1. SnPtS2Se2 (space group No. 6), -2.4% uniaxial strain along [010]: PBE+D3(BJ) longest distance from S to its first shell of neighbours 2.601 Å, mean transverse strain 1.024 %
2. MoReS4 (space group No. 12), -2% uniaxial strain along [001]: r2SCAN+D3(BJ) longest distance from S to its first shell of neighbours 2.426 Å, mean transverse strain 0.456 %
3. HfSSe (space group P2/m), -0.5% uniaxial strain along [001]: PBE+D3(BJ) longest distance from S to its first shell of neighbours 2.544 Å, mean transverse strain 0.085 %
4. TaMo3S7Te (space group No. 8), -1.5% biaxial strain in the (100) plane: r2SCAN+D3(BJ) longest distance from S to its first shell of neighbours 2.444 Å, strain normal to the (100) plane 0.571 %
5. Sb4S3Se3 (space group No. 26), +2.4% uniaxial strain along [001]: PBE+D3(BJ) longest distance from S to its first shell of neighbours 2.679 Å, mean transverse strain -0.415 %
6. rubidium fluorosulfite (RbSO2F) (space group No. 11), -1% biaxial strain in the (001) plane: DFT (PBEsol) longest distance from S to its first shell of neighbours 1.476 Å, strain normal to the (001) plane 0.494 %
7. K2Au4CdS4 (space group No. 72): DFT (PBE) longest distance from S to its first shell of neighbours 2.328 Å
8. paraelectric antimony sulphoiodide: r2SCAN+D3(BJ) longest distance from S to its first shell of neighbours 2.693 Å
9. Hf3S4Se2 (space group Cm), -1% biaxial strain in the (010) plane: PBE+D3(BJ) longest distance from S to its first shell of neighbours 2.546 Å, strain normal to the (010) plane 0.264 %
10. Pb6SSe5 (space group No. 12), at 2 GPa: DFT (PBE) longest distance from S to its first shell of neighbours 3.000 Å, change in volume -3.768 %
11. WSSe (space group No. 8), +1.6% biaxial strain in the (100) plane: PBE+D3(BJ) longest distance from S to its first shell of neighbours 2.431 Å, strain normal to the (100) plane -0.567 %
12. ZrPtS4 (space group No. 12), -1.5% biaxial strain in the (100) plane: PBE+D3(BJ) longest distance from S to its first shell of neighbours 2.555 Å, strain normal to the (100) plane 1.131 %